DFT results

formula	case	method	remark	result
amorphous gallium-zinc oxide (2:1 Ga:Zn)	O atom (bonded to 2 Ga and 1 Zn; 3.94 Å from the defect) at interstitial H (charge +1; as a hydroxyl; nearest metals Ga at 2.3 Å, Zn at 2.6 Å, Zn at 2.6 Å, Ga at 3.1 Å and Zn at 3.1 Å)	LAK on r2SCAN geometries	such values missed their lab check; a learned potential made the glass	¹⁷O quadrupole coupling constant (C_Q) -4.13 MHz
a-In–Ga–Zn–O with cation ratio In:Ga:Zn = 2:1:3	Zn atom (bonded to 3 O; 3.95 Å from the defect) at an O vacancy with one H 2.2 Å away (charge -1; as H on metal; the missing O was bonded to 1 Ga and 2 Zn; the metals nearest to the vacant site are In at 1.6 Å, In at 1.8 Å, Ga at 2.5 Å, Zn at 2.6 Å and Zn at 3.2 Å)	r²SCAN	not checked against measurements; a learned potential made the glass; the structure isn't a minimum in HSE06; metals trap two of the electrons, and in HSE06 such forms are almost never as stable as charge +1; includes a lasting rearrangement of the glass; without the cell's charged background, about 0.2 eV higher per unit of positive charge; with the core hole its sign may differ	initial-state zinc 1s core-electron binding energy minus its mean value in the film without defects 0.43 eV; initial-state chemical shift of the Zn 1s XPS binding energy from the same atom's defect-free value -0.08 eV
α-AlF3(01-12), six-coordinated site	reaction Al* + 3 F* + 2 Htfac(g) → Al vacancy + AlF(tfac)2(g) + 2 HF(g) (tfac = trifluoroacetylacetonate) at a top Al atom (originally bonded to 6 F), lateral cell area of 1.92 nm²	rev-vdW-DF2//r2SCAN+rVV10	r2SCAN+rVV10 missed its lab check on which materials etch	overall reaction energy per removed atom 4.00 eV
clean rhenium (0001) surface	ordered monolayer of the phosphonic acid C8H19O3P (R-PO(OH)2 → RPO3H* + ½ H2, R = octyl), coverage 4.36 molecules nm⁻², 2 per surface cell	r2SCAN+rVV10 on rev-vdW-DF2 geometries	this kind of calculation missed its lab check; such changes were mostly too negative	work function change upon coating -2.62 eV
gaseous CuF(hfac)	name: fluoro(hexafluoroacetylacetonato)copper	ωB97X-D3(BJ)	-	charge on the Cu atom from Hirshfeld population analysis (HPA) 0.72 e; Hirshfeld charge of the lone F atom attached to the central Cu atom -0.42 e; summed Hirshfeld atomic charges of the hexafluoroacetylacetonato ligand -0.31 e; integrated spin density on the Cu atom (Hirshfeld partitioning) 0.74; net Hirshfeld spin population at the lone F ligand of the central Cu 0.11; Hirshfeld spin population on the hfac ligand 0.15
rhombohedral AlLaO3	Li-on-Al substitution, μi = μi(pure element) for every species	HSE	not checked against measurements	defect formation enthalpy with the Fermi energy at midgap 3.82 eV; stable charge state q at midgap EF -2 e; formation energy at the VBM for charge state +2 6.88 eV; formation energy at the VBM for charge state 0 7.80 eV; formation energy at the VBM for charge state -2 9.30 eV
amorphous In-Ga-Zn oxide (In:Ga:Zn = 10:1:1)	O atom (neighbours In at 2.07 Å (which has 5 O), In at 2.19 Å (5 O), In at 2.29 Å (5 O), In at 2.43 Å (6 O); 3.05 Å from the defect) at an O vacancy with one H 3.1 Å away (charge -1; as H on metal; the missing O was bonded to 4 In; the metals nearest to the vacant site are In at 1.7 Å, In at 1.9 Å, In at 2.2 Å, In at 3.1 Å and In at 3.7 Å)	HSE06 on r2SCAN geometries	such values missed their lab check; a learned potential made the glass; it may ionize in a larger cell; metals trap two of the electrons, and in HSE06 such forms are almost never as stable as charge +1	¹⁷O quadrupole coupling constant (C_Q) 2.92 MHz; asymmetry ηQ of the quadrupole coupling tensor 0.66
N vacancy with added H near the interface of Si3N4 on the polar faces of GaN	depth 5.1 Å in a-Si3N4 from interface 1 with the Ga face (0001) of GaN	HISS	one site in one model; includes a wider rearrangement of the stack; the passivant doesn't stay bonded at the defect; its rebonding leaves an atom further out short of a bond; its depth differs with its charge; not checked against measurements	Eb(H) at constant q = +1 (vs. free H atom, Eb > 0 means bound) 3.42 eV; Eb(H) at constant q = 0 (vs. free H atom, Eb > 0 means bound) 2.79 eV; hydrogen binding energy referenced to the isolated atom (Fermi energy at the center of the GaN bandgap, positive if favorable) 3.83 eV; BE w.r.t. free H atom (positive = bound, EF at GaN CB edge) 2.32 eV
amorphous indium-gallium oxide (1:5 In:Ga)	O atom (neighbours Ga at 1.77 Å (which has 4 O), Ga at 1.78 Å (4 O); 2.34 Å from the defect) at interstitial H (charge -1; as H on metal; nearest metals In at 1.7 Å, Ga at 2.3 Å, Ga at 2.7 Å, Ga at 2.9 Å and Ga at 3.0 Å)	HSE06 ΔSCF on r2SCAN geometries	not checked against measurements; a learned potential made the glass; usually not the lowest form at this charge; includes a lasting rearrangement of the glass; without the cell's charged background, about 0.2 eV higher per unit of positive charge	O 1s core-level binding energy shift relative to the O average in the defect-free film -1.13 eV
a single Mg adatom on monolayer 1T-HfS2	-	HSE06//r2SCAN+rVV10	the same calculation in r2SCAN+rVV10 missed its lab check on barriers; the program warned about an electronic state; may depend on the cell and k-mesh	activation energy for adatom hopping along the easiest direction 0.316 eV
an O vacancy with added Cl near the interface of HfO2 on Si(001)	0.3 Å into the amorphous HfO2 from interface 1, the upper (001) face of Si against HfO2	TASK	one site in one model; one charge is only metastable; the defect moves or rebonds away from this site; includes a wider rearrangement of the stack; the same calculation in HSE06 missed its lab check	energy of the +1/-1 charge transition level above the valence-band maximum of silicon 1.18 eV
hexagonal La2O3	complex formed by a N-on-O substitution and a Zr-on-La substitution, charge +1, spin 1/2, on the O site with 6 La at a mean 2.73 Å, about C1 symmetry, nucleus: O with 4 La at 2.36 to 2.50 Å, 4.87 Å from the atom with the most spin	PBEsol on HSE06 geometries	this charge is never the stable one	¹⁷O A_iso -4.36 MHz; ¹⁷O anisotropic hfi parameter (A∥ − a)/2 -3.27 MHz; ¹⁷O NQCC -0.69 MHz; Voronoi spin population of the atom 0.021 electrons